Computed values

GaO$_{2}$PS$_{2}$ (space group No. 1), antimony-on-sulfur substitution (site 1 of 2), 1 out of 12
functional: optB86b-vdW
net spin moment of the cell: 1.001 μB
largest spin moment on one atom: 0.314 μB

wolframite-type indium vanadate, tellurium-on-vanadium substitution, 1 out of 4
functional: PBEsol
net spin moment of the cell: 1 μB
largest spin moment on one atom: 0.285 μB

Ba-La-Rh compound Ba$_{2}$LaRh (space group No. 129), yttrium-on-barium substitution (13-fold site), 1 out of 16
functional: PBEsol
remark: doubtful: the moment doesn't fit the electron count, so bands are partly filled on this k-mesh
net spin moment of the cell: 2.143 μB
largest spin moment on one atom: 0.153 μB

As$_{4}$Ca$_{3}$P$_{2}$Sr$_{3}$ (space group No. 189), germanium-on-phosphorus substitution, 1 out of 6
functional: r2SCAN
remark: doubtful
net spin moment of the cell: 0.500 μB
largest spin moment on one atom: 0.101 μB

wurtz-stannite Ag$_{2}$CdGeS$_{4}$, bismuth-on-cadmium substitution, 1 out of 4
functional: r2SCAN
net spin moment of the cell: 1 μB
largest spin moment on one atom: 0.306 μB

TlBr2I (space group C2/m), Se substituting for Br, 1 in 16
functional: DD-r2SCANH
net spin moment of the cell: 1 μB
largest spin moment on one atom: 0.463 μB

wolframite-type magnesium tungstate, silver-on-tungsten substitution, 1 out of 4
functional: mBJ
net spin moment of the cell: 1 μB
largest spin moment on one atom: 0.699 μB

zinc oxide, gold-on-zinc substitution, 1 out of 18
functional: EV93
net spin moment of the cell: 1 μB
largest spin moment on one atom: 0.324 μB

cesium lithium magnesium sulfide (CsLiMgS$_{2}$) (space group No. 12), neutral missing magnesium atom, 30 atoms/cell
functional: r2SCAN+D4
net spin moment of the cell: 2 μB
largest spin moment on one atom: 0.391 μB

hafnium molybdenum oxide (Hf$_{2}$MoO$_{6}$) (space group No. 2), vanadium-on-molybdenum substitution, 1 out of 4
functional: PBEsol
net spin moment of the cell: 7 μB
largest spin moment on one atom: 1.355 μB

BrGaS (space group No. 31), lead-on-gallium substitution, 1 out of 8
functional: rVV10
net spin moment of the cell: 0.941 μB
largest spin moment on one atom: 0.273 μB

cubic spinel germanium nitride, rhenium-on-germanium substitution (6-fold site), 1 out of 12
functional: r2SCAN+rVV10
net spin moment of the cell: 3 μB
largest spin moment on one atom: 1.681 μB

cubic tungsten trioxide, gold-on-tungsten substitution, 1 out of 8
functional: PBEsol+SOC
remark: doubtful
net spin moment of the cell: 0.008 μB
largest spin moment on one atom: 0.001 μB

ordered Mg$_{0.25}$Zn$_{0.75}$S (space group No. 121), gold-on-magnesium substitution, 1 out of 4
functional: r2SCAN0
remark: doubtful
net spin moment of the cell: 1 μB

SrCuTaS4 (space group P21/m), Pd substituting for Cu, 1 in 4
functional: r2SCAN
net spin moment of the cell: 1 μB
largest spin moment on one atom: 0.482 μB

BiCdClS$_{2}$ (space group No. 12), neutral bismuth antisite on the cadmium site (next to 6 S), 30 atoms/cell
functional: PBEsol
remark: doubtful
net spin moment of the cell: 0.500 μB
largest spin moment on one atom: 0.099 μB